DFT results

Cd-doped InP (F-43m, 7.3×10²⁰ cm⁻³, 3.7% of In sites substituted), ordered neutral dopants, undoped-host lattice (r2SCAN+rVV10), site sym. -43m; DFT-r2SCAN (remark: not checked against measurements); interatomic distance from Cd averaged over its first nearest neighbors (1NN) 2.543 angstrom; Cd off-centering distance 0.00 angstrom; mean NN distance d_NN of the replaced atom (undoped host) 2.549 angstrom